Simulation summary

Tl3ErI6 (C2); r2SCAN+rVV10; heat of formation: -1.04 eV per atom